Computed values

With optB88-vdW, we obtain for a neutral zirconium-on-gallium antisite in Zr₄GaSnN₂ (P6̄m2, #187) (calculated in a cell of 32 atoms) an electronic DOS in a window of about ±0.4 eV centered on the Fermi energy of 0.469 states/eV per atom.
Calculations on a neutral zirconium vacancy (next to 1 C and 2 O) in Zr₄CO (Pnc2, #30) (calculated in a cell of 24 atoms) with r2SCAN+SOC yield an electronic DOS in a window of about ±0.4 eV centered on the Fermi energy of 0.671 states/eV per atom.
With rev-vdW-DF2, we obtain for platinum replacing rhodium (site 3 of 3) in LaRh₃ (C2/m, #12) (sublattice concentration 1/27) an electronic DOS in a window of about ±0.4 eV centered on the Fermi energy of 0.994 states/eV per atom.
With optB86b-vdW, we obtain for platinum replacing copper (site 3 of 3) in NiCu₂Zn₃ (P3̄m1, #164) (sublattice concentration 1/12) an electronic DOS in a window of about ±0.4 eV centered on the Fermi energy of 0.356 states/eV per atom.
Calculations on ruthenium replacing iron (14-fold site) in TiTa₂Fe₃ (P4/mmm, #123) (sublattice concentration 1/12) with OFR2 yield an electronic DOS in a window of about ±0.4 eV centered on the Fermi energy of 0.685 states/eV per atom, a spin polarisation near the Fermi level of 60.30 %, a net magnetic moment of the simulation cell (spin only) of 7.233 Bohr magnetons and a highest spin magnetic moment among all atomic sites of 1.247 Bohr magnetons.
Calculations on MgNi₂P₂ (I4/mmm, #139) with PBEsol yield an electronic DOS in a window of about ±0.4 eV centered on the Fermi energy of 0.425 states/eV per atom.
Calculations on Zr₂S₃ (R3̄, #148) with GFN1-xTB (tight binding) (remark: doubtful: it relaxed to a cell whose proportions differ from the given one's by over 8%) yield an electronic DOS in a window of about ±0.4 eV centered on the Fermi energy of 2.628 states/eV per atom.
With BEEF-vdW, we obtain for a neutral nitrogen vacancy in Sc₄SnN₂S (P6̄m2, #187) (calculated in a cell of 32 atoms) an electronic DOS in a window of about ±0.4 eV centered on the Fermi energy of 0.434 states/eV per atom.